With r2SCAN meta-GGA, we obtain for Ni4MgSb (C2/m) an average DOS within approximately ±0.2 eV of the Fermi level of 0.668 states/eV per atom. With DFT-LDA, we obtain for CNb₂Ta (P6₃/mmc) an average DOS within approximately ±0.2 eV of the Fermi level of 0.947 states/eV per atom. Calculations on AlGaTaTi (Pmmm) with HSE06 hybrid DFT yield an average DOS within approximately ±0.2 eV of the Fermi level of 0.395 states/eV per atom, an average vF of 6.701 10⁵ m/s, a GH of 81.44 GPa, a Young's modulus E in the Hill approximation of 206.6 GPa, a Voigt-Reuss-Hill Poisson ratio ν_VRH of 0.268 and a longitudinal acoustic velocity (polycrystalline average) of 5.515 km s⁻¹. Calculations on AlIn₂La (P4/mmm) with vdW-DF2 yield an average DOS within approximately ±0.2 eV of the Fermi level of 0.584 states/eV per atom, a GH of 21.47 GPa, a Young's modulus E in the Hill approximation of 54.37 GPa, an elastic constant C11 of 64.74 GPa, an elastic constant C12 of 25.18 GPa and an elastic constant C13 of 26.36 GPa.